Simulation summary

Calculations on the (11-20) surface of ZrNbAlC (P-3m1) (8.0 Å film) with DFT-LDA (remark: doubtful: it includes the strain energy of another functional's geometry) yield a γ_surf of 2.60 J m-2. With LAK, we obtain for the (0 1 0) surface plane of Al2BAs3 (#44) (d_slab = 22.8 Å) (remark: doubtful: it includes the strain energy of another functional's geometry) a γ_surf of 1.12 J m-2. Calculations on the (11-20) surface plane of intermetallic MnFeCoNi (#156) (d_slab = 7.3 Å) with MEAM (force field) yield a γ_surf of 1.96 J m-2. Calculations on the (1 0 0) surface plane of lead tin selenide (PbSnSe2) (#65) (d_slab = 10.6 Å) with HISS (remark: doubtful: it includes the strain energy of another functional's geometry) yield a γ_surf of 0.43 J m-2. Calculations on the (100) surface of Hf2ZrCN2 (Immm) (9.7 Å film) with r2SCAN+SOC yield a γ_surf of 3.20 J m-2. With r2SCAN+D3(BJ)-ATM, we obtain for the (0 1 0) surface plane of ordered Cs0.4Li0.6I (#12) (d_slab = 9.3 Å) (remark: doubtful: it includes the strain energy of another functional's geometry) a γ_surf of 0.18 J m-2. With MS0, we obtain for the (001) surface of Cu4ZrS4 (I-42m) (5.3 Å film) (remark: doubtful: it includes the strain energy of another functional's geometry) a γ_surf of 0.28 J m-2. Calculations on the (1 0 0) surface plane of strontium cobalt platinum oxide (Sr2CoPtO6) (#87) (d_slab = 5.2 Å) with DFT-LDA (remark: doubtful: it includes the strain energy of another functional's geometry) yield a γ_surf of 1.20 J m-2. With DFT (PBEsol), we obtain for the (1 0 1) surface plane of barium lead chloride (BaPbCl4) (#123) (d_slab = 8.2 Å) a γ_surf of 0.17 J m-2. Calculations on the (1 0 0) surface plane of Sr3AsSb (#59) (d_slab = 9.5 Å) with hybrid DFT (HSE06) yield a γ_surf of 0.78 J m-2. Calculations on the (001) surface of BaAg2AlSe4 (I222) (12.0 Å film) with hybrid DFT (HSE06) (remark: doubtful: it includes the strain energy of another functional's geometry) yield a γ_surf of 0.28 J m-2. With hybrid DFT (HSE06), we obtain for the (1 0 0) surface plane of Rb2PdN2O4Cl2 (#64) (d_slab = 7.6 Å) a γ_surf of 0.12 J m-2.